{"compound": "CoAs2O6", "space_group": "P-31m", "system": "(10-11) surface, 9.1 Å film", "method": "EV93", "remark": "not the ground state", "electron affinity [eV]": 5.00}
{"compound": "BaMnP2S8", "space_group": "P-3", "system": "(10-10) surface, 10.0 Å film", "method": "LDA", "electron affinity [eV]": 5.56}
{"compound": "CdZnS2", "space_group": "Cm", "system": "(010) surface, 7.9 Å film", "method": "r2SCAN", "electron affinity [eV]": 3.84}
{"compound": "Rb2AuCl", "space_group": "R-3m, rhombohedral", "system": "(10-10) facet, 5.4 Å film", "method": "r2SCAN+D3(BJ)", "electron affinity [eV]": 1.56}
{"compound": "Na2UI6", "space_group": "R-3, rhombohedral", "system": "2D sheet, 1 layer", "method": "HSEsol", "electron affinity [eV]": 4.67}
{"compound": "CrAsTe", "space_group": "P213", "system": "(001) surface, 12.5 Å film", "method": "HISS", "electron affinity [eV]": 4.60}
{"compound": "BaCo2F6", "space_group": "P-31m", "system": "(11-20) surface, 8.0 Å film", "method": "HSE06", "electron affinity [eV]": 2.20}
{"compound": "Zn2SiF8", "space_group": "C2/m, monoclinic", "system": "(0 1 0) facet, 9.7 Å film", "method": "HSE06", "electron affinity [eV]": 4.03}
{"compound": "GaAl2PSb2", "space_group": "Imm2, orthorhombic", "system": "(1 0 0) facet, 8.4 Å film", "method": "PBEsol", "electron affinity [eV]": 4.21}
{"compound": "RhSbS3", "space_group": "P2_1/m, monoclinic", "system": "2D sheet, 1 layer", "method": "LDA", "electron affinity [eV]": 4.89}
{"compound": "NaHF2", "space_group": "Pnnm", "system": "(001) surface, 6.9 Å film", "method": "PBEsol", "electron affinity [eV]": 1.62}
{"compound": "CaPb2Te3", "system": "(010) thin film, about 10 Å thick, with Sr for the outermost Ca", "method": "WC", "electron affinity [eV]": 3.34}
{"compound": "CsAg3Se2", "space_group": "C2/m, monoclinic", "system": "(1 0 0) facet, 22.8 Å film", "method": "r2SCAN", "electron affinity [eV]": 3.54}
{"compound": "antifluorite Mg2C", "system": "(1 1 1) facet, 9.4 Å film", "method": "HSE06", "electron affinity [eV]": 1.99}
{"compound": "MgCd3ZnTe5", "space_group": "R3m, rhombohedral", "system": "(11-20) facet, 4.5 Å film", "method": "r2SCAN", "electron affinity [eV]": 3.13}
{"compound": "SiTe", "space_group": "Cmc2_1, orthorhombic", "system": "2D sheet, 2 layers", "method": "r2SCAN+D4", "electron affinity [eV]": 3.89}
{"compound": "ScCuOS", "space_group": "P4/nmm, tetragonal", "system": "(1 0 1) facet, 6.6 Å film", "method": "HISS", "electron affinity [eV]": 2.72}
{"compound": "Ba2GeO2Te2", "space_group": "P2_1/m, monoclinic", "system": "(0 1 0) facet, 6.4 Å film", "method": "HSE06", "electron affinity [eV]": 2.68}
{"compound": "CaHgO2", "space_group": "R-3m, rhombohedral", "system": "(11-20) facet, 7.1 Å film", "method": "MVS", "electron affinity [eV]": 2.11}
{"compound": "BaO6Br2", "space_group": "C2/c", "system": "(010) surface, 8.1 Å film", "method": "optPBE-vdW", "electron affinity [eV]": 3.07}
{"compound": "Al2Se3", "system": "(110) thin film, about 7 Å thick, with S for the outermost Se", "method": "HSE06", "electron affinity [eV]": 3.67}
{"compound": "Rb3HCl2", "system": "(11-20) thin film, about 9 Å thick ({110} on the underlying cubic axes), with K for the outermost Rb", "method": "GAM", "electron affinity [eV]": 1.11}
{"compound": "Cs2IrOCl5", "space_group": "Cmcm, orthorhombic", "system": "(0 0 1) facet, 17.3 Å film", "method": "LDA", "electron affinity [eV]": 5.25}
{"compound": "Rb2NaNiF6", "space_group": "Fm-3m, cubic", "system": "(1 1 0) facet, 11.8 Å film", "method": "HSEsol", "remark": "doubtful: this k-mesh is coarse for a metal", "electron affinity [eV]": 6.96}
{"compound": "Al2O3", "space_group": "C2/c, monoclinic", "system": "(0 1 0) facet, 8.6 Å film", "method": "r2SCAN", "electron affinity [eV]": 3.14, "experiment": "Al2O3 (phase not stated): electron affinity = 1.92 eV"}
{"compound": "SrN6", "space_group": "Fddd, orthorhombic", "system": "(0 1 0) facet, 11.5 Å film", "method": "HSE06", "electron affinity [eV]": 1.58}
{"compound": "Cd4ZnTe5", "space_group": "I-4", "system": "(100) surface, 10.1 Å film", "method": "HSE06", "electron affinity [eV]": 3.84}
{"compound": "TaMo3ReS10", "space_group": "Cm, monoclinic", "system": "2D sheet, 2 layers", "method": "HSE12s", "remark": "doubtful", "electron affinity [eV]": 4.81}
{"compound": "ordered SnS0.5Se0.5", "space_group": "Pmc2_1, orthorhombic", "system": "2D sheet, 2 layers", "method": "rev-vdW-DF2", "remark": "doubtful", "electron affinity [eV]": 3.72}
{"compound": "YTeBr", "space_group": "Pmmn, orthorhombic", "system": "2D sheet, 2 layers", "method": "HSE06+D3", "electron affinity [eV]": 3.85}
{"compound": "Sc3Ga2N5", "space_group": "Immm", "system": "(010) surface, 8.9 Å film", "method": "r2SCAN", "electron affinity [eV]": 2.93}
{"compound": "K2NaScF6", "space_group": "I4/m", "system": "(100) surface, 11.9 Å film", "method": "r2SCAN+D3(BJ)", "electron affinity [eV]": 1.48}